DFT results

compound, symmetry, method, result
Na2O21P6Ta2, P63/m, r2SCAN meta-GGA, polaronic electron mass 7.1 m0
Y2Te4O11, C2/c, r2SCAN meta-GGA, polaronic electron mass 5.8 m0; effective mass of the hole polaron 7.4 m0
MgO5Ti2, C2/c, r2SCAN meta-GGA, polaronic electron mass 8.7 m0; effective mass of the hole polaron 7.7 m0
La2MoO6, P21/c, r2SCAN meta-GGA, polaronic electron mass 6.9 m0
LaNbO6Sr2, P21/c, r2SCAN meta-GGA, polaronic electron mass 2.1 m0
LiDyO2, Pnma, r2SCAN meta-GGA, polaronic electron mass 2.1 m0
ZrO(SeO4), C2/c, r2SCAN meta-GGA, polaronic electron mass 2.9 m0
BaO4Sb2, C2/m, r²SCAN+rVV10 and r²SCAN, polaronic electron mass 5.2 m0